Relaxed structures from a DFT study of an N vacancy near the interface of Si3N4 on GaN(1-100)

They can include metastable forms and reference structures, such as a clean host or a free molecule. Learned potentials proposed many of the starting structures, and made any amorphous part.

A periodic cell (Ga160H36N299Si100, charge +3), relaxed in HSE06:
595
Lattice="12.7344 10.3688 0 -12.7344 10.3688 0 -0.7444 -0.0573 24.4299" pbc="T T T"
Ga 7.805 12.956 0.448
Ga -1.773 2.433 0.536
Ga -8.041 12.684 0.542
Ga -1.798 12.806 0.53
Ga 4.7 12.802 0.458
Ga -4.952 12.945 0.494
N 4.577 14.836 0.528
N -11.302 9.618 0.605
N 1.44 9.598 0.601
Ga 1.497 2.47 0.71
N -1.845 4.449 0.714
N 4.574 4.406 0.685
N 1.382 4.524 0.671
N -5.013 4.6 0.679
N -1.879 9.69 0.681
N 10.847 9.692 0.685
Ga 1.465 12.903 0.653
N -1.929 14.828 0.739
N 1.286 14.948 0.693
N -5.07 14.979 0.704
N 4.751 9.648 0.827
Ga -8.165 7.733 0.936
Ga -1.876 7.72 0.908
Ga 1.32 7.699 0.942
Ga 4.54 7.714 0.891
N -7.99 9.678 0.869
Ga -1.9 18.1 0.938
Ga 1.28 18.056 0.907
Ga -5 7.697 0.959
Ga 7.718 7.727 0.985
N -4.952 9.637 0.98
N 7.779 9.654 0.976
Ga -0.192 10.338 1.52
Ga 12.545 10.321 1.533
N -3.394 12.313 1.545
N -0.191 12.289 1.544
N 9.357 12.318 1.536
N -0.17 1.909 1.56
Ga 3.047 10.339 1.639
N -6.459 12.332 1.622
N 3.101 12.29 1.579
N 6.264 12.347 1.569
Ga 2.956 15.502 1.575
Ga -3.419 5.125 1.714
Ga -0.253 5.116 1.674
Ga 2.95 5.111 1.682
Ga -9.697 10.299 1.667
Ga -3.37 10.368 1.739
Ga 9.364 10.384 1.743
N -9.627 12.263 1.654
Ga -0.293 15.514 1.697
Ga 6.133 15.489 1.683
N 2.916 17.454 1.743
Ga 6.155 5.123 1.793
N -6.61 7.054 1.834
N -0.272 7.081 1.799
N 2.942 7.063 1.757
N 6.085 7.052 1.815
Ga -6.494 10.385 1.819
Ga 6.228 10.415 1.792
Ga -3.45 15.506 1.757
N -0.321 17.473 1.843
N -3.417 7.065 1.857
N -3.458 17.441 1.878
N -0.196 9.704 3.403
Ga -0.208 12.905 3.437
Ga 3.028 12.923 3.441
Ga 9.349 12.92 3.447
N 2.975 14.875 3.43
N -0.203 20.078 3.422
Ga -0.2 2.527 3.451
N -3.408 4.49 3.523
N -0.217 4.484 3.491
N 2.978 4.49 3.495
N -9.753 9.679 3.49
N -3.368 9.703 3.547
N 2.988 9.69 3.46
N 9.362 9.709 3.549
Ga -9.703 12.9 3.5
Ga -6.54 12.913 3.503
Ga -3.387 12.913 3.462
Ga 6.191 12.933 3.455
N -0.244 14.856 3.506
N 6.142 14.869 3.5
Ga -6.592 7.732 3.626
Ga -3.407 7.738 3.636
Ga -0.239 7.745 3.599
Ga 2.957 7.733 3.589
Ga 6.126 7.75 3.625
N -6.557 9.696 3.602
N 6.17 9.706 3.576
N -6.592 14.858 3.568
N -3.429 14.856 3.551
Ga -0.252 18.119 3.625
Ga 2.944 18.085 3.576
Ga 9.317 7.748 3.658
N -1.789 1.919 4.388
N 1.402 1.916 4.386
Ga 1.371 5.131 4.435
Ga -11.355 10.33 4.398
Ga -1.762 10.334 4.423
Ga 1.383 10.341 4.378
Ga 4.56 10.347 4.445
Ga 10.967 10.339 4.431
N -8.131 12.281 4.438
N -4.956 12.286 4.429
N -1.788 12.284 4.389
N 1.406 12.293 4.357
N 4.597 12.294 4.399
N 7.77 12.294 4.403
Ga 1.376 15.498 4.405
Ga 4.545 15.511 4.427
Ga -5.001 5.143 4.454
Ga -1.81 5.131 4.45
Ga 4.545 5.144 4.479
N -8.202 7.094 4.49
N -5.002 7.093 4.518
N -1.809 7.088 4.509
N 1.365 7.09 4.469
N 4.534 7.096 4.499
N 7.71 7.098 4.52
Ga -8.173 10.327 4.461
Ga -4.957 10.336 4.484
Ga 7.769 10.348 4.473
Ga -4.997 15.515 4.502
Ga -1.817 15.503 4.471
N -1.83 17.459 4.532
N 1.355 17.456 4.479
N -11.358 9.689 6.235
N 1.381 9.695 6.218
Ga 1.392 12.92 6.235
N 1.384 14.871 6.249
Ga -1.795 2.545 6.262
Ga 1.388 2.547 6.256
N -5.004 4.506 6.279
N -1.814 4.496 6.281
N 1.382 4.501 6.267
N 4.558 4.508 6.299
Ga -8.189 7.738 6.322
Ga -5.004 7.736 6.34
Ga -1.818 7.729 6.332
Ga 1.368 7.736 6.303
Ga 4.548 7.748 6.331
Ga 7.724 7.743 6.347
N -8.185 9.694 6.28
N -4.974 9.691 6.29
N -1.774 9.688 6.255
N 4.549 9.702 6.264
N 7.755 9.697 6.28
N 10.955 9.69 6.262
Ga -8.154 12.924 6.291
Ga -4.974 12.922 6.291
Ga -1.792 12.912 6.264
Ga 4.577 12.933 6.261
Ga 7.754 12.928 6.269
N -5.002 14.872 6.313
N -1.818 14.863 6.297
N 4.557 14.882 6.264
Ga -1.823 18.1 6.35
Ga 1.367 18.098 6.309
N -0.198 1.908 7.191
Ga -3.416 5.133 7.218
Ga -0.216 5.128 7.201
Ga 2.966 5.147 7.221
N -6.6 7.104 7.239
N -3.416 7.086 7.234
N -0.219 7.084 7.21
N 2.953 7.101 7.218
N 6.132 7.106 7.246
Ga -9.781 10.334 7.187
Ga -6.578 10.341 7.174
Ga -3.371 10.326 7.177
Ga -0.188 10.325 7.187
Ga 2.954 10.342 7.176
Ga 6.153 10.35 7.167
Ga 9.356 10.33 7.175
N -9.758 12.291 7.195
N -6.568 12.298 7.221
N -3.377 12.281 7.2
N -0.19 12.279 7.184
N 2.978 12.296 7.179
N 6.161 12.303 7.203
N 9.349 12.284 7.189
Ga -6.589 15.521 7.244
Ga -3.411 15.503 7.241
Ga -0.209 15.494 7.199
Ga 2.969 15.513 7.204
Ga 6.144 15.519 7.217
N -3.425 17.456 7.245
N -0.222 17.451 7.221
N 2.954 17.467 7.221
Ga -0.193 20.691 7.196
Ga -3.389 2.546 9.048
N -0.212 4.48 9.032
Ga -9.781 7.746 9.049
Ga -0.243 7.72 9.038
Ga 2.953 7.752 9.045
N -9.775 9.702 9.015
N -6.581 9.716 8.981
N -3.386 9.673 8.983
N -0.18 9.677 9.02
N 2.961 9.707 9.006
N 6.152 9.72 8.975
N 9.344 9.674 8.983
Ga -9.752 12.943 9.043
Ga 2.983 12.947 9.033
N -0.208 14.849 9.033
N 2.984 14.895 9.049
Ga -0.241 18.085 9.048
N -0.183 20.042 9.028
Ga -0.194 2.527 9.054
N -3.442 4.494 9.054
N 2.984 4.524 9.059
Ga -3.447 7.719 9.07
Ga -6.601 7.76 9.074
Ga 6.135 7.765 9.08
Ga -3.383 12.914 9.058
Ga -0.188 12.898 9.051
Ga -6.567 12.952 9.079
Ga 6.163 12.956 9.064
N -6.587 14.896 9.074
N -3.437 14.862 9.074
N 6.145 14.898 9.055
Ga -3.447 18.088 9.081
Ga -1.829 5.091 9.942
N -1.843 7.044 9.931
N 1.351 7.089 9.938
Ga -4.974 10.344 9.874
Ga -1.797 10.285 9.909
Ga 7.757 10.347 9.873
Ga 10.934 10.283 9.91
Ga -8.167 10.392 9.874
Ga 4.567 10.398 9.869
N -1.842 17.411 9.944
N -1.789 1.87 9.968
N 1.416 1.901 9.993
Ga 1.375 5.129 9.959
Ga -5.026 5.15 10.037
Ga 4.576 5.171 10.02
N -8.199 7.122 9.983
N -5.038 7.101 10.033
N 4.534 7.123 9.981
N 7.695 7.101 10.04
Ga -11.338 10.314 9.994
Ga 1.399 10.321 9.989
N -1.781 12.24 9.973
N -4.967 12.308 10.002
N 1.421 12.274 9.993
N 7.761 12.31 9.993
N -8.179 12.353 10.012
N 4.555 12.357 10.006
Ga -1.82 15.458 9.955
Ga 1.38 15.496 9.963
Ga 4.577 15.539 10.011
N 1.352 17.456 9.95
Ga -5.022 15.519 10.051
N -4.976 9.682 11.641
N 7.756 9.681 11.64
N -8.123 9.775 11.646
N 4.613 9.778 11.642
N -1.844 4.399 11.744
Ga 1.292 7.739 11.739
N -1.79 9.588 11.69
N 10.943 9.583 11.691
Ga -1.767 2.456 11.823
Ga 1.453 2.521 11.833
N 1.402 4.465 11.78
Ga -1.91 7.646 11.751
Ga -8.251 7.819 11.784
Ga 4.484 7.823 11.778
Ga -1.76 12.826 11.829
Ga 1.458 12.894 11.837
N -1.836 14.769 11.76
N 1.404 14.838 11.788
Ga -1.903 18.01 11.767
Ga 1.295 18.101 11.755
N -5.081 4.548 11.901
N 4.605 4.615 11.888
Ga -5.088 7.761 11.889
Ga 7.651 7.76 11.895
N -11.304 9.689 11.858
N 1.432 9.695 11.853
Ga -8.168 13.035 11.872
Ga -4.937 12.961 11.862
Ga 4.565 13.04 11.871
Ga 7.793 12.964 11.855
N -5.079 14.915 11.915
N 4.608 14.987 11.881
Ga -6.51 10.413 12.541
Ga 6.225 10.417 12.541
N -0.307 6.966 12.617
Ga -3.378 10.147 12.622
Ga 9.356 10.146 12.619
N -6.562 12.334 12.647
N 6.172 12.336 12.646
N -0.302 17.334 12.645
N -0.101 1.847 12.748
Ga -0.244 4.967 12.683
N 2.849 7.101 12.692
Ga -12.968 10.242 12.745
Ga -0.231 10.251 12.746
Ga -0.237 15.336 12.709
N 2.851 17.473 12.713
Ga -3.409 4.962 12.779
Ga 2.936 5.167 12.754
N -3.472 6.946 12.762
Ga -9.601 10.33 12.764
Ga 3.137 10.339 12.763
N -3.353 12.108 12.795
N 9.377 12.106 12.79
N -0.097 12.227 12.758
Ga -3.404 15.327 12.791
Ga 2.943 15.539 12.76
N -3.47 17.31 12.773
N -6.737 7.374 12.939
N 5.997 7.368 12.936
Ga -6.618 5.303 13.039
Ga 6.115 5.299 13.036
N -9.703 12.297 12.981
N 3.033 12.302 12.985
H 6.165 12.514 13.65
H -6.569 12.506 13.652
N -8.898 9.172 14.147
N 3.844 9.163 14.136
H -0.779 9.882 14.136
H -0.77 20.245 14.14
Si -10.067 7.985 14.235
Si 2.665 7.986 14.206
N -3.78 9.207 14.213
N 8.964 9.204 14.21
N -0.33 4.047 14.322
Si -0.31 7.439 14.275
Si 5.457 8.553 14.34
Si -0.304 17.797 14.309
Si -0.118 2.388 14.443
N -3.45 3.886 14.367
N 3.155 4.351 14.413
Si -3.467 7.55 14.434
Si -7.284 8.561 14.35
N -6.37 9.978 14.372
N 6.371 9.968 14.371
N -3.448 14.255 14.38
N -0.326 14.429 14.357
N 3.17 14.73 14.416
Si -3.463 17.916 14.443
Si -3.161 2.198 14.504
Si -3.155 12.567 14.51
Si -0.114 12.769 14.457
N 1.054 8.46 14.595
Si -9.831 13.035 14.634
Si 2.909 13.049 14.647
N 1.054 18.824 14.63
N -1.862 7.519 14.947
N -6.736 15.372 15.005
N 6.014 15.382 14.997
N -1.863 17.877 14.969
N -1.574 1.787 15.124
N -1.571 12.157 15.128
Si 7.875 10.043 15.184
Si -4.866 10.051 15.186
N 1.395 2.149 15.387
N 0.268 6.305 15.402
N 1.392 12.551 15.397
Si 4.452 4.438 15.522
N -4.323 6.334 15.493
H -1.563 11.225 15.525
H 11.165 11.223 15.515
Si 4.471 14.809 15.529
N -4.328 16.695 15.504
N 0.272 16.673 15.45
N -4.16 11.61 15.633
N 8.579 11.601 15.631
N 2.86 7.148 15.67
N 2.871 17.534 15.707
Si -3.579 4.692 15.843
Si -0.397 4.844 15.799
N -7.162 7.595 15.761
N 5.575 7.582 15.753
N -8.478 13.04 15.817
N 4.262 13.042 15.816
H -1.8 7.297 15.931
Si -3.574 15.059 15.858
Si -0.38 15.205 15.854
Si -5.986 6.32 16.03
Si 6.746 6.306 16.025
H -1.806 17.639 15.95
Si 1.259 7.46 16.066
Si 1.269 17.829 16.105
H -5.419 13.882 16.404
N -1.977 4.866 16.501
N 7.694 9.044 16.548
H 7.308 13.905 16.479
N -1.979 15.23 16.522
N -5.056 9.077 16.561
Si -8.538 7.132 16.697
Si 4.18 7.146 16.66
H -6.021 8.786 16.672
H 6.72 8.785 16.671
N -4.493 3.568 16.886
N -10.514 10.5 16.936
N 2.212 10.515 16.872
N -4.522 13.942 16.886
H 1.572 4.849 17.024
N 4.224 5.399 16.99
N 4.266 15.76 16.995
Si 1.606 1.771 17.117
N 0.633 4.49 17.148
Si 1.605 12.165 17.13
H 1.54 15.276 17.146
Si -4.106 12.268 17.288
Si 8.633 12.259 17.287
N 0.607 14.892 17.256
N 0.776 8.049 17.542
Si -8.346 12.623 17.469
Si 4.415 12.636 17.476
H -2.853 9.827 17.616
H 9.9 9.771 17.627
N 0.797 18.408 17.593
Si 1.016 9.751 17.812
N -6.136 6.289 17.909
N 6.57 6.265 17.93
Si -11.711 9.736 17.875
N -0.71 9.974 17.925
N 3.836 8.153 18.035
Si -4.229 9.501 17.963
Si 8.512 9.475 17.954
N -7.981 11.002 18.05
N 4.775 10.99 18.033
N -0.702 20.323 17.966
Si -1.901 5.363 18.103
N -8.893 8.117 18.096
Si -9.31 9.85 18.121
Si 3.412 9.895 18.063
N -9.909 12.937 18.146
N 2.836 12.905 18.147
Si -1.877 15.715 18.125
N 0.219 2.004 18.244
Si 5.312 5.127 18.247
N 5.618 13.678 18.243
N -2.653 2.121 18.284
N -1.844 7.053 18.299
N 7.722 11.036 18.311
N -5.024 11.076 18.326
N 0.222 12.387 18.274
N -2.66 12.503 18.281
N -7.211 13.689 18.318
Si 5.372 15.476 18.256
N -1.831 17.411 18.324
Si -0.674 8.242 18.438
Si -0.655 18.589 18.484
Si 0.315 3.702 18.601
Si -1.257 1.061 18.7
Si -1.25 11.443 18.693
Si 0.348 14.082 18.74
H 2.316 6.271 18.824
H 2.337 16.565 18.848
N -3.404 5.146 18.98
N -4.287 8.107 18.975
N 8.436 8.082 18.985
Si 6.193 10.642 19.031
Si -6.549 10.689 19.033
N -3.426 15.515 18.969
N -1.161 4.233 19.215
N 2.071 9.882 19.2
Si -5.891 7.543 19.274
Si 6.841 7.512 19.287
N -10.66 9.862 19.275
N -1.189 14.595 19.26
Si -2.775 3.53 19.406
Si -3.215 6.862 19.383
Si 3.398 7.093 19.352
N 6.014 8.998 19.444
N -6.699 9.056 19.431
Si -2.808 13.904 19.395
Si -3.206 17.218 19.378
Si 3.42 17.365 19.411
N 4.705 5.949 19.745
N 4.756 16.22 19.722
Si 2.749 3.005 19.832
N 1.524 4.274 19.78
H -5.208 4.357 19.894
Si 5.805 13.147 19.903
Si 2.746 13.269 19.862
N 1.557 14.558 19.923
H -5.373 14.774 19.912
Si -7.123 13.164 19.967
N -0.158 8.396 20.052
N -0.16 18.748 20.101
H 5.289 8.947 20.153
H -7.392 8.972 20.169
N -1.704 10.848 20.355
N 11.108 10.902 20.382
H -10.763 11.313 20.434
Si -11.258 8.893 20.539
Si 1.459 8.976 20.465
N 6.008 11.546 20.508
N -6.819 11.609 20.533
N 4.313 13.629 20.504
N -8.521 13.902 20.634
N 7.007 14.172 20.575
N -5.96 14.359 20.648
N -9.923 7.81 20.82
N 2.842 7.897 20.77
H -0.541 3.211 20.879
N -10.613 12.215 20.88
N -3.389 13.213 20.912
N -3.205 2.86 20.959
Si 5.201 4.921 21.033
N -2.744 6.909 20.994
N 6.866 7.125 21.034
N -5.865 7.247 20.997
N 2.077 12.204 21.005
H -0.722 13.749 20.953
N -2.826 17.236 21.019
Si 4.753 15.162 21.116
Si 1.447 5.044 21.243
H -2.025 6.211 21.179
Si -0.875 9.528 21.154
H -2.143 16.506 21.236
Si -0.845 19.916 21.172
H -5.913 6.286 21.29
H -5.118 16.84 21.257
H 2.739 11.553 21.403
Si -2.178 12.089 21.542
Si 1.736 15.349 21.48
Si -2.041 1.749 21.599
N -0.707 12.931 21.552
N -0.532 2.572 21.671
N -12.02 9.824 21.807
N 0.7 9.755 21.806
Si -4.668 3.229 21.874
Si -4.757 13.625 21.916
N 3.338 15.557 21.909
Si 0.899 12.706 22.137
Si 1.105 2.306 22.152
N 1.254 6.401 22.204
Si -6.886 11.389 22.337
Si 5.899 11.395 22.281
Si 2.585 7.568 22.431
Si -2.943 7.835 22.377
Si -5.79 8.269 22.44
Si 6.924 8.279 22.446
N 1.162 16.763 22.377
Si -2.953 18.209 22.384
H -1.024 3.905 22.472
N -1.754 9.079 22.523
H -1.203 14.3 22.473
Si 2.633 17.799 22.515
N -1.768 19.443 22.506
N 1.541 3.989 22.552
N -4.214 9.03 22.643
N 8.502 9.029 22.645
N 5.73 9.583 22.646
N -6.987 9.603 22.68
N 1.158 14.294 22.657
N 5.603 15.226 22.663
N -7.335 15.259 22.731
N -4.227 4.599 22.849
N -4.363 15.022 22.848
N -1.13 4.864 22.86
N -5.672 12.52 22.919
N 7.143 12.467 22.899
N -1.32 15.245 22.856
N -10.038 9.16 23.116
N 2.699 9.183 23.112
N -2.653 11.702 23.181
N 10.178 11.696 23.209
N 4.444 11.632 23.299
Si -2.908 10.025 23.381
Si 9.837 10.031 23.387
Si -11.477 10.089 23.388
Si 1.2 10.091 23.381
N -8.309 11.618 23.355
Si 0.302 15.582 23.433
Si 4.101 15.658 23.439
Si -2.696 5.154 23.546
Si 0.469 5.191 23.464
Si -5.701 5.328 23.504
Si -8.549 9.907 23.548
Si 4.206 9.945 23.527
N 0.979 11.758 23.543
N 3.53 6.741 23.58
N -5.81 7.025 23.636
N -11.58 11.789 23.578
Si -2.813 15.548 23.589
Si -5.792 15.739 23.568
Si 4.051 5.188 23.682
N -2.777 6.814 23.704
N -8.957 6.923 23.677
N 6.811 7.051 23.661
N -2.885 17.207 23.735
H 0.228 6.723 24.062
H -0.027 17.18 24.088
H -5.767 9.839 24.427
H 6.986 9.854 24.423
